Computed values

When (diethylamino)trimethylsilane adsorbed on amorphous SiO2 with 4.1 OH per nm² (1.45 nm² cell, gas at 10 Pa) is calculated with transition-state theory on rev-vdW-DF2//r2SCAN+rVV10 (remark: not checked against measurements; one patch of a glass that a learned potential made; the slab has a lower form), the log10 θ$_{mol}$,eq (fractional, non-reactive) at 250 °C is -5.8.